{"formula": "aqueous oxidation of the Si-H bond of Si(SiH3)(PH2)(OH)-H (a cluster model of silicon with phosphorus) by peracetic acid", "case": "extra explicit H2O: 3, etchant: 1 mol/L, reaction type: multistep oxidation", "xc": "ωB97M-V/C-PCM//B3LYP-D4", "remark": "this method missed its lab check", "Gibbs energy of activation at 25 °C taken as the largest increase from the reactants or any preceding minimum [kJ mol⁻¹]": 124.0, "log₁₀(k_TST/s⁻¹) per bond (25 °C, [etchant] = 1 M)": -8.9}
{"formula": "the aqueous cleavage of the Si-N bond of Si(OH)3-NH2 (a cluster model of silicon nitride) by acetic acid", "case": "3 further explicit waters, etchant at 1 mol/L, associative path", "xc": "PBE0-D3(BJ)/SMD//B3LYP-D4", "remark": "this method missed its lab check; ωB97M-V's Si-N barriers are far below those from measured etch rates", "Gibbs energy of activation at 25 °C taken as the largest increase from the reactants or any preceding minimum [kJ mol⁻¹]": 32.4, "log₁₀(k_TST/s⁻¹) per bond (25 °C, [etchant] = 1 M)": 7.1}